First-principles data

| formula | space group | case | theory | total spin moment per cell [Bohr magnetons] | largest on-site spin moment [Bohr magnetons] |
|---|---|---|---|---|---|
| TlAlPAs | No. 160 | Ti_Tl (next to 1 As and 3 P), 1-in-8 replacement | optB88-vdW | 0.919 | 0.573 |